Calculated properties

When SiMe4 adsorbed on α-cristobalite SiO2(101) with 4.9 Si-CH3 per nm² (coverage 0.61 per nm², intact) is calculated with r2SCAN+rVV10 (remark: not checked against measurements), the adsorption energy (negative if bound) is -0.30 eV.